DFT results

gas-phase ion-pair formation e⁻ + Ni(allyl)(hfac) → Ni(hfac)⁻ + allyl⁺ + e⁻, hfac: hexafluoroacetylacetonato / B2GP-PLYP-D3(BJ)//ωB97X-D3(BJ) (remark: not checked against measurements; a ground state's spin is unsure; spin-contaminated; an electronic state is unsure) / thermochemical threshold at 0 K: 10.08 eV